{"compound": "orthorhombic Tl2P2S6", "space_group": "Immm", "method": "r2SCAN, on the structure from r2SCANh", "r2SCAN electronic dielectric constant ε∞": 5.29}
{"compound": "tetragonal ZnB2S4", "space_group": "I-4", "method": "r2SCAN, on the structure from r2SCANh", "r2SCAN electronic dielectric constant ε∞": 6.11}
{"compound": "chalcopyrite zinc silicon arsenide", "measured": "electronic permittivity = 10.475 (along c)", "method": "r2SCAN, on the structure from r2SCANh", "r2SCAN electronic dielectric constant ε∞": 10.96}
{"compound": "monoclinic Ag5Cu3S4", "space_group": "C2/m", "method": "r2SCAN, on the structure from r2SCANh", "r2SCAN electronic dielectric constant ε∞": 8.01}
{"compound": "orthorhombic gold(I) chloride", "space_group": "Cmcm", "method": "r2SCAN, on the structure from r2SCAN+D4", "r2SCAN electronic dielectric constant ε∞": 4.65}
{"compound": "(S4)(PF6)2", "space_group": "P-1", "method": "r2SCAN, on the structure from r2SCAN+D4", "r2SCAN electronic dielectric constant ε∞": 2.58}
{"compound": "monoclinic (Se2S6)(I2)", "space_group": "C2/c", "method": "r2SCAN, on the structure from r2SCAN+rVV10", "r2SCAN electronic dielectric constant ε∞": 5.90}
{"compound": "AgB5S8", "space_group": "Imm2", "method": "r2SCAN, on the structure from r2SCAN", "r2SCAN electronic dielectric constant ε∞": 6.75}
{"compound": "ZrTaN3", "space_group": "Pnma", "method": "r2SCAN, on the structure from r2SCAN", "r2SCAN electronic dielectric constant ε∞": 11.55}
{"compound": "Sr3Al2P4", "space_group": "C2/c", "method": "r2SCAN, on the structure from HSE06", "r2SCAN electronic dielectric constant ε∞": 7.29}
{"compound": "LaBiS3", "space_group": "Pnma", "method": "r2SCAN, on the structure from HSE06+D3", "r2SCAN electronic dielectric constant ε∞": 9.68}
{"compound": "pyrargyrite (silver thioantimonite)", "method": "r2SCAN, on the structure from HSE06", "r2SCAN electronic dielectric constant ε∞": 7.28}
{"compound": "CsCuS", "space_group": "Cmcm", "method": "r2SCAN, on the structure from r2SCAN+rVV10", "r2SCAN electronic dielectric constant ε∞": 4.01}
{"compound": "rhombohedral Tl2Lu3AsSe4", "space_group": "R-3m", "method": "r2SCAN, on the structure from r2SCAN+rVV10", "r2SCAN electronic dielectric constant ε∞": 8.60}
{"compound": "RbSbAs", "space_group": "C2/m", "method": "r2SCAN, on the structure from r2SCAN+rVV10", "r2SCAN electronic dielectric constant ε∞": 7.73}
{"compound": "rhombohedral Ca2BN2(N3)", "space_group": "R-3m", "method": "r2SCAN, on the structure from r2SCAN", "r2SCAN electronic dielectric constant ε∞": 3.23}